DFT-PBE predicts that neutral V_Ge in CaCdZn4Ge2 in R-3m (32-atom cell, chemical potentials of the pure elements) (remark: doubtful) has a formation energy E_f of 0.6 eV.